Within HSE06 hybrid DFT, orthorhombic RaAc2S4 (No. 62) is found to have a heat of formation of -2.4 eV per atom.
CsNiO2 (P-1) was studied in r2SCAN+U, where its maximum on-site magnetic moment equals 1.79 μB, its net magnetization equals 0.00 T and its energetic preference for ferromagnetism over the lowest-lying alternative ordering equals -17.4 meV per magnetic atom.
rhombohedral Li2SiTeO6 (No. 146) was studied in r2SCAN meta-GGA, where its net spin moment equals 0.0 μB/atom.
Within r2SCAN meta-GGA, tetragonal TiAl2 (No. 123) is found to have a volumetric mass density of 3.59 g cm⁻³, an energy above the convex hull of competing phases of 36 meV/atom, an energy of cohesion of 4.39 eV per atom and a D(EF) of 0.47 per eV per atom. Experiment gives TiAl2 (I41/amd) a density of 3.512 g/cm³ (X-ray density).
Heusler Ni2MnGe was studied in r2SCAN meta-GGA, where its bulk modulus K equals 174 GPa.
rhombohedral ordered K0.5Li0.5ScSe2 (No. 166) was studied in HSE06 hybrid DFT, where its calculated smallest direct band-gap energy Eg,dir equals 3.05 eV.
Within DFT (PBE), monoclinic BaBOF3 (No. 4) is found to have a heat of formation of -3.3 eV per atom.
Within r2SCAN+U, rhombohedral GaTaF6 (No. 148) is found to have a calculated smallest direct band-gap energy Eg,dir of 4.44 eV.